Simulation summary

Q: What does RPBE give for hcp-Ru STGB (20-21)[1-210] with Cu solute (one solute atom per 0.72 nm²) (remark: the same calculation in r2SCAN missed its lab check)?
A: The minimum segregation energy over all sites, relative to a substitutional site in bulk Ru (negative if bound) is -0.56 eV.